amorphous Ta₂O₅ with 4.7×10¹⁴ OH/cm², reaction O-H* + MoCp2H2 → O-MoH(C5H5)2* + H2 (MoCp2H2 = bis(cyclopentadienyl)dihydridomolybdenum), surface cell area 1.27 nm²
functional: r2SCAN+rVV10
remark: a structure isn't fully relaxed; one patch of a glass that a learned potential made; the slab has a lower form
d_Mo-O (new bond, product state): 2.11 angstrom

hydroxylated rutile SnO₂(110) (4.7 terminal and 4.7 bridging OH per nm²), reaction O-H* + MoCl5 → O-MoCl4* + HCl, surface cell area 1.29 nm²
functional: r2SCAN+rVV10
remark: other bonds change too; sensitive to the slab's thickness
d_Mo-O (new bond, product state): 1.72 angstrom

amorphous MoO₃ with 4.1 OH/nm² (model of the native oxide on Mo), reaction Mo(MeCp)(CO)2(NO) → Mo(CO)2(NO)* + MeCp* (Mo(MeCp)(CO)2(NO) = dicarbonyl(methylcyclopentadienyl)(nitrosyl)molybdenum), surface cell area 1.46 nm²
functional: r2SCAN+rVV10
remark: a structure isn't fully relaxed; one patch of a glass that a learned potential made; other bonds change too
d_Mo-O (new bond, product state): 2.16 angstrom
d_C-Mo (new bond, product state): 2.60 angstrom

wz-CoO(0001) with 5.7 bridging OH nm⁻², as a model of the native oxide on cobalt, reaction Mo(C6H6)2 → Mo(C6H6)* + C6H6, surface cell area 1.40 nm²
functional: r2SCAN+rVV10
d_Mo-O (new bond, product state): 2.10 angstrom